First-principles data

r2SCAN meta-GGA run on SnZrGeSi₃N₈ [R3m, rhombohedral] finished: volume = 10.3 Å³ per atom
HSE06@PBE run on BAl₃As₄ [Amm2, orthorhombic], biaxial ε∥ = +1.5%, (100) plane finished: calculated smallest direct gap = 1.019 eV
PET-OMAD-S (machine-learned potential) run on GaTi₂B [P6₃/mmc, hexagonal] finished: shear modulus (Hill average) = 62.16 GPa, Young's modulus (Hill average) = 157.2 GPa, elastic constant C11 = 180.2 GPa, elastic constant C12 = 83.45 GPa, elastic constant C13 = 72.59 GPa, elastic constant C33 = 183.8 GPa
GGA-PBEsol run on MoSiC₂ [P3m1, trigonal] finished: formation energy = 0.27 eV per atom